DFT results

At the r²SCAN level, Li2TcO3 in C2/m shows a formation energy of -2.0 eV per atom. According to HSE06, RbSbF6 in Fm-3m has a formation energy of -2.7 eV per atom. At the r²SCAN level, Ni5In3 in Cmcm shows a magnetic moment of 0.0 μB per atom. At the r²SCAN level, Li2Mn3S4 in I-42m shows a volume of 20 Å³ per atom. According to r²SCAN, MnSiB in Cmcm (no spin) has a density of 5.63 g/cm³, a cohesive energy of 4.68 eV/atom and a states at Fermi level of 1.12 per eV per atom. At the HSE06 level, Tl2IBr in P4/mmm shows a calculated band gap of 2.3 eV. According to r²SCAN, AgSH in P41 has a magnetic moment of 0.0 μB per atom. According to PBE, Sc2VSi2 in Immm has a formation energy of -0.6 eV per atom. At the HSE06 level, Ag(BF4)F in I-4 shows a calculated band gap of 2.9 eV. According to PBE, CsNdZnSe3 in Cmcm has a volume of 33 Å³ per atom. According to r²SCAN, TlRu(SO4)2 in C2/m has a formation energy of -1.3 eV per atom. According to r²SCAN+rVV10, LaZrF7 in P21/m has a calculated band gap of 6.7 eV.